## InGaZnO$_4$ quenched into the amorphous state at 270 K ps⁻¹, O atom (bonded to 1 In, 1 Ga and 1 Zn; 3.51 Å from the defect) at interstitial H (charge +1; as a hydroxyl; nearest metals In at 2.6 Å, In at 2.7 Å, In at 2.8 Å, Ga at 2.8 Å and Zn at 2.9 Å)
HSE06 on r²SCAN geometries results
remark: such values missed their lab check; a learned potential made the glass; includes a lasting rearrangement of the glass
nuclear quadrupole coupling constant C_Q of ¹⁷O: 4.82 MHz